At the r2SCAN+D3(BJ) level, a neutral P vacancy (5-fold site) in Ca2ScRh7P3 in I-4m2 (26-atom cell) shows a density of states within about 0.4 eV of the Fermi energy of 0.601 states/eV per atom.

According to LDA, a neutral aluminum-on-gallium antisite (AlGa) in AlGa$_{4}$Co in I4/mcm (24-atom host supercell) has a density of states within about 0.4 eV of the Fermi energy of 0.389 states/eV per atom.

At the HSE03 level, nickel replacing platinum (NiPt) (next to 4 Mo and 8 Pt) in Pt$_{3}$Mo in Pmmm (dopant: Ni, 16.7%) shows a density of states within about 0.4 eV of the Fermi energy of 0.623 states/eV per atom.

According to r²SCAN, a neutral oxygen interstitial defect ($\mathrm{O_{i}}$) in NiPt$_{2}$Mg in P4/mmm (32-atom host supercell) has a density of states within about 0.4 eV of the Fermi energy of 0.637 states/eV per atom, a degree of spin polarisation around E$_{F}$ of -42.97 %, a net magnetic moment of the simulation cell (spin only) of 8.583 Bohr magnetons and a largest single-site spin moment (m$_{max}$) of 0.851 Bohr magnetons.

At the MS2 level, Ge$_{3}$C$_{2}$ in Imm2 shows a density of states within about 0.4 eV of the Fermi energy of 0.061 states/eV per atom.

According to HSEsol, La$_{8}$P$_{4}$Se$_{3}$ in C2/m has a density of states within about 0.4 eV of the Fermi energy of 0.436 states/eV per atom.

According to HSE06, a neutral germanium-on-molybdenum antisite ($\mathrm{Ge_{Mo}}$) (next to 2 V) in Mo$_{5}$VGe$_{2}$ in P$\bar{4}$m2 (32-atom host supercell) has a density of states within about 0.4 eV of the Fermi energy of 0.423 states/eV per atom.

According to r2SCAN+rVV10, NbSe2 in P63/mmc has a density of states within about 0.4 eV of the Fermi energy of 0.605 states/eV per atom.

According to WC, the neutral gallium vacancy (VGa) (site 1 of 2) in Ga$_{3}$Pt$_{12}$Mg in P4/mmm (32-atom host supercell) has a density of states within about 0.4 eV of the Fermi energy of 0.715 states/eV per atom.

At the HSE06 level, zirconium replacing hafnium ($\mathrm{Zr_{Hf}}$) in V$_{2}$Hf$_{2}$C$_{3}$ in C2/m (1-in-10 replacement) shows a density of states within about 0.4 eV of the Fermi energy of 0.288 states/eV per atom.

According to HSE12, a neutral Bi vacancy (5-fold site) in Sr2Pd4GeBi3 in P-4m2 (30-atom cell) has a density of states within about 0.4 eV of the Fermi energy of 0.416 states/eV per atom.

According to HSE12s, FeTa$_{2}$B$_{2}$ in P4/mbm has a density of states within about 0.4 eV of the Fermi energy of 0.207 states/eV per atom, a degree of spin polarisation around E$_{F}$ of -7.32 % and a largest single-site spin moment (m$_{max}$) of 3.123 Bohr magnetons.